Calculated properties

Compound; Symmetry; Case; Functional; Remark; Result
ordered Hf5Zn2Al0.5Ga0.5; Cmmm, No. 65; -; HSE06; -; "electronic density of states near the Fermi level (within about 0.4 eV) 0.661 states/eV per atom; energy relative to the composition-weighted average of Hf5Zn2Al and Hf5Zn2Ga in their I4/mmm forms 0.334 meV atom⁻¹"
BaNbO3; P6_3/mmc, No. 194; vanadium dopant on a Nb site, 1 in 8; PBEsol; doubtful: the moment doesn't fit the electron count, so bands are partly filled on this k-mesh; "electronic density of states near the Fermi level (within about 0.4 eV) 0.256 states/eV per atom; spin polarization around the Fermi energy 11.99 %; M_tot per cell 1.258 μ_B; maximum spin magnetic moment on a single atom 0.915 μ_B"
La2Pd6BSn; C2/m, No. 12; Sn_{i}^{0}, 30-atom cell; MVS; -; electronic density of states near the Fermi level (within about 0.4 eV) 0.454 states/eV per atom
A15 Nb3Sn; Pm-3n; Pd substituting for Nb, 1 in 24; r2SCAN+SOC; -; electronic density of states near the Fermi level (within about 0.4 eV) 0.913 states/eV per atom
Hf2Si; I4/mcm, No. 140; Ru_{Hf}, 1 in 16; r2SCAN+SOC; -; electronic density of states near the Fermi level (within about 0.4 eV) 0.475 states/eV per atom
Rh2PtIn; I4/mmm; neutral In vacancy, 32-atom cell; r²SCAN; -; electronic density of states near the Fermi level (within about 0.4 eV) 1.091 states/eV per atom
NbMoSi2C4; P3m1, No. 156; Sb_{Si} (site 1 of 2), 1 in 8; HSE03; -; electronic density of states near the Fermi level (within about 0.4 eV) 0.385 states/eV per atom
BaPt2P; I4_1/amd, No. 141; Te_{P}, 1 in 8; SG4; -; electronic density of states near the Fermi level (within about 0.4 eV) 0.328 states/eV per atom
Sc6NiZn5; Cmmm; neutral Sc vacancy (next to 1 Ni, 6 Sc and 7 Zn), 36-atom cell; HSE06; -; electronic density of states near the Fermi level (within about 0.4 eV) 0.526 states/eV per atom
CaZrMn4Si4; P4/mmm; Sc substituting for Zr, 1 in 4; PBEsol; -; "electronic density of states near the Fermi level (within about 0.4 eV) 0.625 states/eV per atom; spin polarization around the Fermi energy 3.71 %; M_tot per cell 29.18 μ_B; maximum spin magnetic moment on a single atom 1.868 μ_B"
Pd7Au2; P-31m; neutral Au-on-Pd antisite (next to 2 Au and 10 Pd), 27-atom cell; HSE03; -; electronic density of states near the Fermi level (within about 0.4 eV) 1.041 states/eV per atom
ordered W0.5Mo1.5CuAl5; Cmmm, No. 65; W_{Mo}^{0} (next to 12 Al), 32-atom cell; r²SCAN; -; electronic density of states near the Fermi level (within about 0.4 eV) 0.128 states/eV per atom
Mg2VNi9; P4/mmm, No. 123; Ta_{V}, 1 in 4; GAM; doubtful: the average over energy may be far from the value at the Fermi level itself, and can even change the other way; "electronic density of states near the Fermi level (within about 0.4 eV) 0.980 states/eV per atom; spin polarization around the Fermi energy -44.04 %"
Nb3WS8; Cm, No. 8; V_{S}^{0} (site 7 of 8), 36-atom cell; HISS+SOC; -; electronic density of states near the Fermi level (within about 0.4 eV) 0.384 states/eV per atom
Ag2Cu3Al8; Cmmm, No. 65; Ag_{Cu}^{0} (14-fold site), 26-atom cell; rMS-RPBEl; -; electronic density of states near the Fermi level (within about 0.4 eV) 0.252 states/eV per atom
Cr2TiW2N5; P3m1, No. 156; B_{N} (site 1 of 5), 1 in 20; PBEsol; doubtful; "electronic density of states near the Fermi level (within about 0.4 eV) 0.544 states/eV per atom; spin polarization around the Fermi energy -0.30 %; M_tot per cell 0.430 μ_B; maximum spin magnetic moment on a single atom 1.510 μ_B"